Simulation summary

[HSE06] a Si dangling bond (backed by three Si) with added F near the interface of HfSiO4 on Si(001), 0.6 Å into the Si from interface 2, the lower (001) face of Si against HfSiO4 (remark: one site in one model; shallow levels aren't counted; a lower structure may be missing): charge state stable for all Fermi levels in the Si band gap = 0.00 e